Simulation summary

crystal  symmetry  case  theory  remark  result
ordered InP<sub>0.5</sub>As<sub>0.5</sub> (110) surface  No. 123  5.6 Å thick  DFT (r2SCAN)  -  surface formation energy 0.40 J/m^2
Ir5Co  P-62m  -  DFT (PBEsol)  not the ground state  lattice parameter along the a axis 4.662 Å; unit-cell edge length c 4.319 Å; theoretical density 20.83 g/cm^3; mean NN distance 2.651 Å; minimum nearest-neighbour distance 2.642 Å
wurtzite cadmium telluride  -  substitutional gallium on the cadmium site, sublattice concentration 1/18  r2SCAN+D3(BJ)-ATM  doubtful  net μ<sub>spin</sub> per cell 0.500 μ_B; maximum site-projected spin moment 0.123 μ_B
Al2GeS  I-42d  (110) surface, 3.9 Å film  DFT (PBEsol)  -  electron affinity χ 3.82 eV